DFT results

According to HSE06, the (100) surface of Ba4Bi2O (I4mm) (10.4 Å film) has an ionization potential of 2.44 eV.

At the r2SCAN+D3(BJ)-ATM level, the (11-20) surface of MgVN2 (R-3m) (4.3 Å film) shows an ionization potential of 3.83 eV.

At the r2SCAN level, a sheet of ZrTiI4 shows an ionization potential of 4.32 eV.

At the r2SCAN level, the (001) surface of orthorhombic yttrium nickelate (7.7 Å film) shows an ionization potential of 5.88 eV.

At the mBEEF level, the (010) surface of AgAlS2 (silver aluminium sulfide) (Pna21) (3.9 Å film) shows an ionization potential of 6.65 eV.

At the LAK level, the (110) surface of PbBiO2Cl (Cmcm) (10.2 Å film) shows an ionization potential of 5.49 eV.

At the HISS level, the (100) surface of BaSr2O3 (Immm) (5.5 Å film) shows an ionization potential of 3.73 eV.

At the HSE06 level, S on the I site (S_{I}) (next to 2 Ca and 1 Sr) in a sheet of Sr2CaI6 (1 in 18) shows an ionization potential of 7.23 eV.

According to r2SCAN, the (010) surface of RbHS (rubidium hydrogen sulfide) (P21/m) (10.1 Å film) has an ionization potential of 4.83 eV.

According to HSE06, the (010) surface of Li2TlCl3 (Immm) (12.8 Å film) has an ionization potential of 7.08 eV.

At the vdW-DF2 level, the (100) surface of K2CdGeO4 (I-4) (14.7 Å film) shows an ionization potential of 6.02 eV.

According to v2-sregTM, a two-dimensional crystal of Sn2S2SeTe (Pm) (1 layer) (remark: doubtful) has an ionization potential of 5.79 eV.